When MgGeAs2 (I-42d) (temperature: 900, bands: hse06, carriers: electrons, doping: 19) is calculated with perturbation theory (r²SCAN), the AMSET input high-frequency relative permittivity is 10.0.

We ran r2SCAN on BNZr$_{4}$ (Imma, orthorhombic) and found that its bulk modulus K is 125 GPa.

We ran r²SCAN+U on GaNaO$_{4}$V (P2/c, monoclinic) and found that its ρ$_{calc}$ is 4.12 g/cm³ and its energy relative to competing phases is 97 meV/atom.

When KLiS$_{2}$Zn (I$\bar{4}$m2, tetragonal) is calculated with r²SCAN+rVV10, the lattice thermal conductivity along the a axis at 300 K from the Boltzmann transport equation with r2SCAN is 4.31 W m⁻¹ K⁻¹, the lattice thermal conductivity along the b axis at 300 K (BTE, r2SCAN) is 4.31 W m⁻¹ K⁻¹, the phonon thermal conductivity along the c axis at 300 K from r2SCAN Boltzmann transport calculations is 1.75 W m⁻¹ K⁻¹, the MFP below which phonons contribute 50% of κ$_{lat}$ at 300 K (r²SCAN, BTE) is 21.7 nm, the isotope-pure κ$_{ph}$ at T = 300 K, averaged over directions (BTE, r2SCAN) is 3.53 W m⁻¹ K⁻¹ and the four-phonon scattering fraction for heat-carrying modes at 300 K from the Boltzmann transport equation with r2SCAN is 19.8 %.

When Sr2Hf7O16 (R-3) (temperature: 300, mass of: Sr, mass: 137.3) is calculated with Boltzmann equation in r²SCAN, with Sr's mass set to 137.3, the off-diagonal share of the phonon thermal conductivity at 300 K from r2SCAN Boltzmann transport with one atomic species assigned a different mass is 11.00 %, the Γ$_{4ph}$/Γ$_{total}$ of heat-carrying phonons at 300 K (r2SCAN, BTE, mass of one element changed) is 4.0 %, the phonon MFP at 50% κ$_{L}$ accumulation at 300 K from the r2SCAN BTE with the atomic mass of one element modified is 45.3 nm, the κ$_{ph}$,a (300 K, r2SCAN BTE, modified mass for one atomic species) is 5.47 W m⁻¹ K⁻¹, the b-axis lattice thermal conductivity at 300 K (BTE, r2SCAN) with the atomic mass of one element changed is 5.47 W m⁻¹ K⁻¹ and the κ$_{ph}$ ∥ c (300 K, phonon BTE, DFT-r2SCAN, modified mass for one element) is 6.73 W m⁻¹ K⁻¹.

We ran r²SCAN+U on CeK$_{2}$MnO$_{4}$ (P2/c, monoclinic) (temperature: 300) (remark: without scattering by spins) and found that its r2SCAN+U Boltzmann-transport lattice thermal conductivity κ$_{l}$ along the highest-κ direction at 300 K is 1.94 W m⁻¹ K⁻¹, its average κ$_{L}$ at 300 K without isotope scattering (r2SCAN+U, phonon BTE) is 1.72 W m⁻¹ K⁻¹, its κ$_{L}$ along a at 300 K (BTE, r2SCAN+U) is 1.70 W m⁻¹ K⁻¹, its lattice contribution to the thermal conductivity along b at 300 K (Peierls–Boltzmann equation, r2SCAN with a Hubbard U correction) is 1.54 W m⁻¹ K⁻¹ and its lattice thermal conductivity along the c axis at 300 K (BTE, r2SCAN+U) is 1.94 W m⁻¹ K⁻¹.

We ran r²SCAN+rVV10 on a (100)-oriented surface of S$_{3}$Sb$_{2}$ (Pnma, orthorhombic) and found that its specific surface energy is 0.23 J m⁻².

We ran r²SCAN+U on Sr2V3O8 (C2/m) (remark: the magnetic order is undecided) and found that its net magnetization is 0.23 μ_B/atom.

When MnO$_{6}$SrTe (P312, trigonal) is calculated with r²SCAN, with HSE06's ε∞, the static dielectric constant is 10.3.

We ran r2SCAN on CuHf$_{5}$Sb$_{3}$ (P6$_{3}$/mcm, hexagonal) and found that its G-modulus is 73 GPa and its E-modulus is 185 GPa.

We ran G₀W₀@r²SCAN on RbHoBr4 (C2/c) (remark: 4f levels left out) and found that its theoretical lowest direct QP bandgap (G0W0, before subtracting the exciton binding energy) is 7.30 eV.

We ran PBEsol on cubic AsB (F$\bar{4}$3m, cubic) and found that its ρ$_{calc}$ is 5.25 g/cm³ and its energy relative to competing phases is 61 meV/atom. Experiment gives AsB (F-43m) a density of 5.22 g/cm³.